First-principles data

According to DFT-LDA, O-deficient orthorhombic Pca2_1 ZrO2 with uncompensated vacancies on 3.12% of the O sites (Zr32O62 supercell in its lowest-energy orientation, clamped to the +2% biaxially strained (111) plane of the polar phase) (remark: not checked against measurements) has a pseudocubic lattice parameter, shortest axis of 5.047 angstrom, a pseudocubic lattice parameter b_pc, with a_pc ≤ b_pc ≤ c_pc of 5.054 angstrom and a maximum pseudocubic lattice parameter of 5.254 angstrom. According to HSE, Cl at an interstitial site in a-InGaZnO4 (at a site where it rests at charge -1 as a chloride ion, with Cl bonded to Ga at 2.47 Å, In at 2.67 Å, Zn at 2.76 Å, In at 2.97 Å, Fermi level at the conduction band minimum, against ½Cl2) (remark: a learned potential made the glass; not checked against measurements; one site in one model) has an E^f (q = -1) of -0.83 eV. At the r²SCAN level, Mn-for-Ni substitution at the (011) twin boundary of MnP-structure NiSi (solute coverage 3.01 atoms/nm²) (remark: the functionals differ on the solute's moment) shows a magnetic moment of the Mn solute of 1.42 μB. According to r2SCAN ΔSCF on r2SCAN+rVV10 geometries, a C atom (in C8H23N2Si; bonded to 2 H, N and C; C-N 1.50 Å, C-C 1.51 Å; one of 2 alike) of reacted SiH2(NEt2)2 (turned into C8H23N2Si (with H from the slab, on Ru)) on H/Ru(0001) (1 ML, fcc hollow) (adsorption density 0.63 nm⁻²) (remark: not checked against measurements; other products may be lower) has a core-level C 1s binding-energy shift (relative to C bonded to 2 H, N and C in gaseous SiH2(NEt2)2, after adding the adsorbate-free surface's work function) of 0.48 eV, an initial-state part of the C 1s shift (relative to C bonded to 2 H, N and C in gaseous SiH2(NEt2)2, after adding the adsorbate-free surface's work function) of 2.20 eV and a final-state (screening) part of the C 1s shift (relative to C bonded to 2 H, N and C in gaseous SiH2(NEt2)2, after adding the adsorbate-free surface's work function) of -1.72 eV. According to r2SCAN-D4//ωB97X-D3(BJ), the reactant complex (RC) of the protolysis WO(CH3O)2Cl2(g) + CH3OH(g) → WO(CH3O)3Cl(g) + HCl(g) (multiplicity = 1) (remark: not checked against measurements) has an enthalpy relative to the separated reactants at 298 K of -51.4 kJ/mol. At the HISS level, C at the N site near the GaN(0001) interface with Al2O3 on top (6.1 Å from the Al2O3/N-face GaN(000-1) interface (interface 2), on the GaN side) (remark: one site in one model; shallow levels aren't counted) shows a lowest-energy charge state with the Fermi level at the GaN valence band edge of 1 e and a q(E_F = E_CBM), GaN of -1 e. According to HSE06 on r2SCAN geometries, a Ga atom (bonded to 4 O at 1.82 to 1.85 Å) in amorphous Ga2O3 (quenched, defect-free, sample ID 8) (remark: such values missed their lab check; a learned potential made the glass) has a nuclear quadrupole coupling constant C_Q of ⁷¹Ga of -12.6 MHz. According to rev-vdW-DF2//r2SCAN+rVV10, CoCp(CO)2 adsorbed on a free monolayer of WSe2 (0.66 intact molecules per nm²) (remark: not checked against measurements) has an adsorption energy (negative if bound) of -0.45 eV. According to r2SCAN+rVV10, iPrOH adsorbed on bare In0.5Ga0.5As(110) (coverage 0.69 per nm², intact) (remark: the alloy is an ordered stand-in) has a min. d(O–Ga), adsorbate O to surface Ga of 2.06 angstrom, a largest C-O bond length change upon adsorption of 0.031 angstrom and a largest O-H bond length change upon adsorption of 0.019 angstrom. At the HSE level, an As dangling bond (backed by two Ga and one In) with S in place of the As near the interface of Al2O3 on In0.5Ga0.5As(110) (0.6 Å below interface 1 on the In0.5Ga0.5As side, top Al2O3/In0.5Ga0.5As(110) interface) (remark: one site in one model; one charge is only metastable; the carrier is trapped on other atoms nearby; this method missed its lab check) shows a thermodynamic charge transition level ε(+1/0) referenced to the In0.5Ga0.5As valence band maximum of -0.21 eV. At the ωB97X-D3(BJ) level, the gas-phase ligand exchange Ru(acac)2(CO)2 + AlCl3 → Ru(acac)Cl(CO)2 + Al(acac)Cl2 (acac: acetylacetonate) shows a distance between the Ru and O atoms of the reacting bond in the first reactant of 2.05 angstrom, a MBO of the reacting Ru–O bond in reactant 1 of 0.96, an atomic charge of Ru in the first reactant from Hirshfeld population analysis of 0.45 e, a reacting Al-Cl bond distance in reactant 2 of 2.07 angstrom, an Al–Cl Mayer bond order in the second reactant (reacting bond) of 1.27 and a Hirshfeld charge of the aluminum atom in the second reactant of 0.54 e. At the r²SCAN level, Y on Al's site in InAl3P4 (P-43m) (an ordered alloy) shows a Bader charge of the Y atom in charge state 0 of 1.85 e.